When hexagonal Hg3Gd [P63/mmc] is calculated with DFT (PBEsol) (remark: the magnetic order is undecided), the maximum atomic magnetic moment μ_max is 6.97 μ_B, the saturation magnetization is 0.90 T, the absolute spin polarisation at the Fermi level is 24 % and the energy advantage of parallel spin alignment over the best alternative arrangement is 1 meV per magnetic atom.